* fluorinated monoclinic HfO2(-111), with 18.3 F per nm², surface Hf atom (bonded to 3 O and 4 F, and to N of the adsorbate; 2.1 Å below the adsorbate-free surface's top heavy atom) beside intact adsorbed NH3, coverage 0.76 per nm²: r²SCAN ΔSCF on r²SCAN+rVV10 geometries (remark: its lab check passed, but had no case like this; the surface is metastable, as it has a lower form; a bond of the surface opens; less sure for a transition metal in a compound) core-level Hf 4f7/2 binding-energy shift (relative to the substrate's own line) 1.03 eV, initial-state part of the Hf 4f7/2 shift (relative to the substrate's own line) 0.76 eV, final-state (screening) part of the Hf 4f7/2 shift (relative to the substrate's own line) 0.27 eV